HSE06 ΔSCF on HSE06+D3(BJ) geometries gives a Mo atom (bonded to 5 S at 2.38 to 2.40 Å and 1 Cl at 2.47 Å; bonded to the added Cl; 3.1 Å into the monolayer MoS2 from the interface) at Cl on S's site with added H (charge +1; spin moment 1 μB; 0.6 Å into the monolayer MoS2 from the interface) in a stack of amorphous HfO$_{2}$/monolayer MoS$_{2}$ stack (remark: atoms' shifts narrowly missed their lab check; one small model of the interface; the mean of any spin-split line) a Mo 3d binding energy shift with respect to the same atom without the defect of 0.11 eV.

HSE06 on r2SCAN geometries predicts that an O atom (bonded to 4 Zn; 3.08 Å from the defect) at an O vacancy (charge 0; the missing O was bonded to 4 Zn; nearest metals Zn at 1.7 Å, Zn at 1.8 Å, Zn at 1.9 Å, Zn at 2.1 Å and Zn at 3.2 Å) in amorphous In-Zn mixed oxide with a molar In-to-Zn ratio of 1:5 (remark: such values missed their lab check; a learned potential made the glass; it may ionize in a larger cell) has a ¹⁷O quadrupole coupling C_Q (eQV_zz/h) of 3.24 MHz.

r2SCAN meta-GGA gives an In atom (bonded to 6 O; 2.31 Å from the defect) at an O vacancy with one H 3.7 Å away (charge +1; as H on metal; the missing O was bonded to 3 In and 2 Zn; the metals nearest to the vacant site are Zn at 2.2 Å, In at 2.2 Å, In at 2.3 Å, In at 2.5 Å and Zn at 2.5 Å) in amorphous 2:1:3 indium-gallium-zinc oxide (remark: such values missed their lab check, which had only other elements; a learned potential made the glass) a quadrupole coupling constant C_Q of ¹¹⁵In of -129 MHz and a η (EFG) of 0.40.

r2SCAN on r2SCAN+rVV10 geometries gives an F atom (bonded to C; F-C 1.38 Å; one of 4 alike) of intact adsorbed hexafluorobutadiene on clean Al(111) (coverage 0.91 per nm²) (remark: at best metastable, as a reacted form is lower) an initial-state Bader charge of F (no core hole) of -0.67 e, a Bader charge of F with the core hole (hole charge included) of 0.02 e, an adsorbate's uptake of Bader electrons in response to core ionisation (overstates the charge transfer) of 0.45 and a CLS_max − CLS_min for F 1s over like atoms (initial state) of 0.18 eV.

r2SCAN meta-GGA gives Ho-doped monoclinic HfO$_{2}$ (P21/c) with Ho on 12.5% of cation sites and charge-compensating vacancies on 3.12% of O sites (stress-free, one quasi-random Hf28Ho4O62 cell) (remark: not checked against measurements) a direction-averaged optical permittivity of 4.44.

LAK on r2SCAN geometries gives a Ga atom (bonded to 4 O; 3.66 Å from the defect) at an O vacancy (charge +2; the missing O was bonded to 2 Ga and 1 Zn; nearest metals Ga at 1.9 Å, Zn at 2.6 Å, Ga at 2.6 Å, Ga at 3.3 Å and Zn at 3.4 Å) in amorphous 1:3:2 indium-gallium-zinc oxide (remark: such values missed their lab check; a learned potential made the glass) a C_Q (e²qQ/h) of ⁷¹Ga of -23.0 MHz.

r2SCAN meta-GGA predicts that B substituting for Si near the interface of SiO$_{2}$ on Si$_{3}$N$_{4}$ (0.8 Å into the amorphous SiO2 from interface 2, at a site bonded to 1 N + 3 O) (remark: one site in one model; one charge is only metastable; the same calculation in HSE06 missed its lab check) has a defect level (+1/0) above E$_{V}$ of a-Si$_{3}$N$_{4}$ of -1.48 eV and a defect level (0/-1) above E$_{V}$ of a-Si$_{3}$N$_{4}$ of -0.10 eV.

PBEsol + Kubo-Greenwood predicts that a random distribution of Pd on the Cu sublattice of Cu (No. 225) (25.0 per 100 lattice sites, atoms at rest, averaged over directions) has a residual electrical resistivity of 12.9 micro-ohm cm and a ρ$_{res}$/c (c = defect concentration) of 0.52 μΩ cm per % of sites.

ωB97M-V//ωB97X-D3(BJ) gives the gas-phase dissociative ionization e⁻ + Ti(NMe2)3(SMe) → Ti(NMe2)2(SMe) + NMe2⁺ (rearranged) + 2 e⁻ (remark: not checked against measurements) a thermochemical threshold at 0 K of 9.02 eV.

LAK on r2SCAN geometries gives a Ga atom (bonded to 4 O; 3.15 Å from the defect) at interstitial H (charge +1; as a hydroxyl; nearest metals Ga at 2.3 Å, Ga at 2.6 Å, In at 2.7 Å, Ga at 2.8 Å and In at 3.0 Å) in amorphous 1:2:1 indium-gallium-zinc oxide (remark: such values missed their lab check; a learned potential made the glass; the sign means little, as η is near 1) a C_Q (e²qQ/h) of ⁷¹Ga of -17.2 MHz.

r2SCAN+rVV10//rev-vdW-DF2 gives the elementary step CH$_{3}$N(CH$_{2}$)CH$_{3}$* → CH$_{3}$N(CH)CH$_{3}$* + H* on the Al/Cu-terminated θ-CuAl$_{2}$(101) surface (remark: not checked against measurements) an energy change of the surface reaction, each species adsorbed on its own of 0.44 eV.

r2SCAN meta-GGA gives monoclinic (P21/c) ZrO2 with Zn on 6.25% of the cation sites and Mo on 6.25% of the cation sites (stress-free, one quasi-random Zr28Zn2Mo2O64 cell) a mean static dielectric constant at fixed strain of 22.4, a lowest principal static dielectric constant at constant strain of 18.0, an intermediate principal static κ at fixed strain of 24.0 and a maximum principal static dielectric constant, strain-clamped of 25.3.

harmonic transition-state theory on optB88-vdW//rev-vdW-DF2 gives SiH$_{3}$N(CH$_{3}$)$_{2}$* → N(CH$_{3}$)$_{2}$* + SiH$_{3}$* on Si-terminated CoSi$_{2}$(111) with 6.3 CH$_{2}$CHCH$_{2}$ nm⁻² preadsorbed (1.12 nm² cell) (remark: the same calculation in rev-vdW-DF2 missed its lab check on clean surfaces' barriers; the barrier may be too high, as the path starts above the reactants' lowest state; the surface itself rearranges; the layer rearranges into a higher form than its reference, and a lower one may exist; the search may have missed a lower arrangement of the layer; the barrier may be too low, as DFT didn't follow the whole path; a lower path may have been missed; may be too fast, as any rise to the separated fragments isn't counted) a log10 of the probability of reaction per impinging gas molecule at 300 °C, provided the layer does not block it of -64.7.

transition-state theory on r2SCAN on r2SCAN+rVV10 geometries predicts that one Ar atom in amorphous Sc$_{2}$O$_{3}$ network (remark: not checked against measurements; a learned potential made the glass; uncertain by an order of magnitude or more; a real film may be far more permeable; in some cells a lower path may be missing, or what the saddle joins is unconfirmed, or the top is approximate, as no saddle converged, or the gas only turns or shifts at the saddle) has a log10 permeability in mol/(m s Pa) at 25 °C (dilute-gas limit, median of 5 cells) of -102.0, a log10 permeability in mol/(m s Pa) at 200 °C (dilute-gas limit, median of 5 cells) of -69.6 and a log10 permeability in mol/(m s Pa) at 400 °C (dilute-gas limit, median of 5 cells) of -53.2.

r2SCAN meta-GGA predicts that polar o-Hf$_{0.25}$Zr$_{0.75}$O$_{2}$ with 6.25% of the cations replaced by Y and 1.56% of the O sites left vacant as compensation (stress-free, one quasi-random Zr23Hf7Y2O63 cell, uniform polarization reversal through the tetragonal structure) (remark: the same calculation in r2SCAN+rVV10 missed its lab check; real films switch at far lower fields) has an E$_{c}$,int from the path's maximum slope, forward direction of 8.7 MV/cm and an E$_{c}$,int from the path's maximum slope, backward direction of 6.9 MV/cm.

PBE0-D3(BJ)/SMD//B3LYP-D4 gives the wet-etch step in which HF in water breaks the In-O bond of the In$_{2}$O$_{3}$ cluster model In(OH)$_{2}$(H$_{2}$O)-OIn(OH)$_{2}$(H$_{2}$O) (3 further explicit waters, etchant at 1 mol/L, a path on which the metal first binds the new group) (remark: this method missed its lab check; includes the metal's uptake of water; the metal may hold too few waters; forms with a further bridge, which can be much lower, were left out) a first transition-state free energy referenced to the reactants at infinite separation (indium–fluorine bond formation, 25 °C) of -20.4 kJ mol⁻¹ and a ΔG of TS2 vs. separated reactants (In–O cleavage, 25 °C) of -40.0 kJ mol⁻¹.

r2SCAN with half a core hole gives an O atom (of a hydroxyl; neighbours Ga at 1.85 Å (which has 4 O), Zn at 2.20 Å (4 O), In at 2.22 Å (5 O); H at 1.015 Å; 1.01 Å from the defect) at interstitial H (charge +1; as a hydroxyl; nearest metals Ga at 2.5 Å, In at 2.7 Å, Zn at 2.7 Å, Zn at 2.7 Å and Zn at 2.9 Å) in amorphous 1:1:2 indium-gallium-zinc oxide (1 eV broadening, energy scale calibrated to ZnO's measured peak) (remark: not checked against measurements; a learned potential made the glass) an O K-edge σ$_{abs}$ at peak 1 of 3 of 0.68 Mb, an absolute height of the 2nd of 3 peaks in the oxygen K-edge absorption spectrum of 1.48 Mb and an O K-edge XAS peak height (absolute cross section, 3rd of 3 peaks) of 1.23 Mb.

rev-vdW-DF2 gives the band of the Hf-O stretch of OH bonded to three Hf (mixed with the symmetric Hf-O stretch of OH bonded to two Hf; the higher in wavenumber of 2 such; one mode per cell) at the reacting site before the step O-H* + O-HfCl3* → (O)2HfCl2* + HCl (earlier: HfCl4 binds at O-H and loses Cl as HCl; one surface proton had also moved) on hydroxylated monoclinic HfO2(001), with 7.6 bridging OH per nm² (1.1 nm² cell) (remark: not checked against measurements; less sure, as it couples to atoms that were held) an infrared intensity per cell for polarization perpendicular to the surface of 0.0 km/mol.

LDA on r2SCAN+rVV10 geometries predicts that a ferroelectric Pca2_1 Hf$_{0.5}$Zr$_{0.5}$O$_{2}$(001) film sandwiched between Ti-terminated TiN(111) electrodes under short-circuit conditions (8 cation planes thick, ordered alloy, rock-salt TiN strained to fit the film, abrupt single-domain model, polarization counted from cubic fluorite, with Zr in place of all the outermost cations at its top interface, polarized toward the top interface) (remark: not checked against measurements; a band edge may be pinned at the Fermi level; electrons in the film probably pin an interface's barrier; the reference film became distorted at an interface) has a top-interface CBO shift from the stoichiometric-interface value of 0.01 eV.

optB86b-vdW on r2SCAN geometries gives diffusion of interstitial sodium in NbB$_{2}$ (No. 191) (remark: not checked against measurements) a barrier to migration parallel to the (001) plane of 0.83 eV, a migration barrier in all three dimensions of 1.57 eV, a formation energy of the highest transition state for Na migration, referenced to bulk Na of 12.14 eV, a relative energy of the true interstitial configuration, referenced to the most stable configuration with the atom on a host site of 0.47 eV and an activation energy for migration as a true interstitial, with no stop on a host atom's site of 0.37 eV.

RPBE ΔSCF on r2SCAN+rVV10 geometries predicts that a Cl atom (bonded to 3 Pd of the surface) of the adsorbed product of the step TiCl4 → TiCl3* + Cl* on clean Pd(111) (coverage 0.95 per nm²) (remark: its lab check passed, but had no case like this; the product may have lower forms) has a Cl 2p3/2 BE (vs. E$_{F}$, one-point calibration to experiment) of 198.06 eV.

r2SCAN meta-GGA predicts that substitutional platinum on an molybdenum site in a-Mo$_{2}$C (mean over sites) (remark: not checked against measurements; a learned potential made the glass) has a substitutional defect formation energy (bulk Pt and bulk Mo reservoirs) of 0.25 eV.

HSE06 hybrid DFT predicts that the point defect Fe$_\text{In}$ in ordered In$_{0.25}$Al$_{0.75}$P (No. 215) (an ordered alloy) (remark: this method missed its lab check on levels) has a ZPL (e⁻ capture at q = 0) of 1.39 eV, a relaxation energy E$_{rel}$ (electron capture, initial charge 0) of 0.15 eV, an avg. phonon energy (e⁻ capture at q = 0) of 46 meV, a lower bound on the HR factor for electron capture at charge 0 of 3.3, a classical barrier for nonradiative electron capture in the 0 charge state of 2.52 eV and a photoluminescence peak energy for radiative recombination of a conduction-band electron with the defect in charge state 0 of 1.23 eV.

HSE06 hybrid DFT gives a silicon vacancy (V_Si) in the vicinity of the Si(001)-Si$_{4}$O$_{5}$N$_{2}$ interface (7.7 Å into the Si from interface 1, at a site bonded to 4 Si, Fermi level at the VBM of Si, against Si) (remark: one site in one model; not checked against measurements) a ΔH$_{f}$ (q = +2) of 4.04 eV, a ΔH$_{f}$ (q = -1) of 4.65 eV and a ΔH$_{f}$ (q = -2) of 5.69 eV.

DD-RSH-CAM predicts that the point defect P$_\text{i}$ in Si$_{2}$CN$_{4}$ (No. 41) (remark: a lower state may be missing; a further charge may be stable; this method missed its lab check) has a q$_{max}$ (stable charge states) of 3 e.

DFT-LDA predicts that AlN with dual cation substitution by Mg (8.33%) and Ti (8.33%) in the layered-hexagonal (h-BN-type) phase, layers held planar (clamped to the wurtzite phase's (0001) plane at +2% biaxial strain, one quasi-random Al40Mg4Ti4N48 cell) (remark: the same calculation in HSE06 missed its lab check) has a calculated electronic band gap (counting any defect levels) of 1.03 eV.

r2SCAN on HSE06 geometries predicts that Zn$_\text{Al}$-Y$_\text{Al}$ in α-Al$_{2}$O$_{3}$ (charge +1, spin 1, about C1 symmetry, nucleus: O with 4 Al at 1.88 to 2.04 Å, 2.45 Å from the atom with the most spin) has a ¹⁷O C$_{Q}$ of -1.16 MHz and a spin density integrated over the atom's Voronoi cell of 0.160 electrons.

r2SCAN meta-GGA predicts that the O-P pair (interstitial O and P on Ru's site) in Ru (P63/mmc) (96-site supercell, 3.31 Å apart, sharing no host neighbours, O beside 4 Ru) has an off-center displacement of P of 0.31 angstrom.

DD-r2SCAN gives the point defect N$_\text{i}$ in ordered Hf$_{0.5}$Zr$_{0.5}$O$_{2}$ (No. 7) (net spin 1 μB at charge +2 and 0 μB at charge +1, in a metastable form at charge +1) (remark: the host also self-traps holes; such values missed their lab check) a vertical optical emission energy, defect to valence band, charge +1 before capture of 0.38 eV and a vertical photoionization energy for hole emission from charge state +2 of 3.77 eV.

rev-vdW-DF2 predicts that solid Fe(hfa)2 (molecular crystal, space group C2/c, 4 formula units per primitive cell, an ordered model of a disordered crystal) has a crystal density of 2.125 g cm⁻³ and a unit cell dimension along the unique axis of 7.512 angstrom.

LAK on r2SCAN geometries predicts that an O atom (bonded to 4 In at 2.07 to 2.36 Å) in amorphous In-Zn mixed oxide with a molar In-to-Zn ratio of 5:1 (defect-free, quenched sample 4) (remark: such values missed their lab check; a learned potential made the glass) has a ¹⁷O quadrupole coupling C_Q (eQV_zz/h) of 1.75 MHz.

HSE06 on r2SCAN geometries gives an O atom (bonded to 1 Ga and 3 Zn; to 1 Ga and 2 Zn without the defect; 3.48 Å from the defect) at an O vacancy holding one H (charge -1; as H on metal; the missing O was bonded to 3 Ga; nearest metals Ga at 1.5 Å, Ga at 1.9 Å, Ga at 2.0 Å, Zn at 2.5 Å and Zn at 3.4 Å) in amorphous Ga-Zn oxide (Ga:Zn = 1:2) (remark: such values missed their lab check; a learned potential made the glass; it may ionize in a larger cell; metals trap two of the electrons, and in HSE06 such forms are almost never as stable as charge +1) a ¹⁷O quadrupole coupling C_Q (eQV_zz/h) of 2.73 MHz.